Within r2SCAN ΔSCF, a Si–O defect pair (Si_N–O_N) in beta-N4Si3 (charge 0, on the N site with 3 Si at 1.73 to 1.74 Å, atom: O with 3 Si at 1.70 to 1.92 Å, part of the defect) (remark: such values missed their lab check) is found to have a core-level O 1s binding-energy shift (relative to O on N's site at charge +1) of -1.10 eV, an initial-state part of the O 1s shift (relative to O on N's site at charge +1) of -0.90 eV and a final-state (screening) part of the O 1s shift (relative to O on N's site at charge +1) of -0.20 eV.
An O atom (bonded to C, and to Si of the surface) of intact adsorbed EtCOOH on bare CoSi2(111), ending in a Si-Co-Si trilayer (coverage 0.91 per nm²) was studied in PBEsol ΔSCF on r2SCAN+rVV10 geometries (remark: not checked against measurements; at best metastable, as a reacted form is lower), where its core-level O 1s binding-energy shift (relative to O bonded to C in gaseous EtCOOH, after adding the adsorbate-free surface's work function) equals 0.20 eV.
An O atom (neighbours Ga at 1.84 Å (which has 4 O), Ga at 1.84 Å (4 O), Zn at 2.21 Å (4 O); 2.7 Å from the defect) at an O vacancy holding one H (charge +1; as H on metal; the missing O was bonded to 1 In and 2 Ga; nearest metals Ga at 2.0 Å, In at 2.0 Å, Ga at 2.4 Å, Ga at 3.5 Å and Zn at 3.5 Å) in amorphous phase of In-Ga-Zn-O with 2:3:1 cation stoichiometry was studied in LAK ΔSCF on r2SCAN geometries (remark: not checked against measurements; a learned potential made the glass; without the cell's charged background, about 0.2 eV higher per unit of positive charge), where its core-level O 1s binding-energy shift (relative to its element's mean in the defect-free film) equals -0.02 eV.
Within HSE06 ΔSCF on r2SCAN geometries, an O atom (neighbours In at 2.11 Å (which has 6 O), In at 2.12 Å (5 O), In at 2.25 Å (5 O), In at 2.26 Å (6 O)) in a-In-Ga-O (cation ratio In:Ga = 3:1) (melt-quench model no. 1, without defects) (remark: not checked against measurements; a learned potential made the glass) is found to have a core-level O 1s binding-energy shift (relative to its element's mean in the defect-free film) of 0.20 eV.